Computed values

lead sulfide (PbS₃) (P2₁/m), external pressure of 6 GPa; rev-vdW-DF2; volume per atom 21 Å3/atom
PdPtGe2S6 (Cm); rev-vdW-DF2; volume per atom 22 Å3/atom